Simulation summary

GFN1-xTB (tight binding) gives Ge₃Si in R3m, #160 ((11-20) biaxial strain, ε = -1.2%) (remark: doubtful: the gap is so narrow that the bands may be crossed or inverted) a computed smallest direct gap of 0.524 eV.